Simulation summary

[r2SCAN on HSE06 geometries] w-AlN, O–Ge complex (O_N–Ge_Al), charge -1, spin 1/2, about C1 symmetry, nucleus: Al with 1 O at 1.84 Å and 3 N at 1.90 to 1.96 Å, 2.77 Å from the atom with the most spin (remark: this charge is never the stable one; the isotropic part lacks core polarization): ²⁷Al isotropic hyperfine coupling constant = 72.7 MHz, ²⁷Al dipolar hyperfine coupling b (A_∥ = a_iso + 2b) = 10.8 MHz
[PBEsol on HSE06 geometries] hexagonal La2O3, vacancy–Al complex (V_O–Al_La), charge -1, spin 1/2, on the O site with 4 La at a mean 2.39 Å, about Cs symmetry, nucleus: Al with 3 O at 1.84 to 1.86 Å, part of the defect, 3.93 Å from the atom with the most spin (remark: the isotropic part lacks core polarization): ²⁷Al isotropic hyperfine coupling constant = -15.2 MHz, ²⁷Al dipolar hyperfine coupling b (A_∥ = a_iso + 2b) = 0.37 MHz